DFT results

formula; symmetry; case; method; remark; Q_eff for Re interstitial-mediated diffusion, ∥ b, 300 °C (E_f + E_m) [eV]
Al6Re; Cmcm; 0.2 at.% excess Re; RPBE + dilute-defect thermodynamics; "the same calculation in r2SCAN missed its lab check on diffusion in compounds; a lower path may exist"; 2.47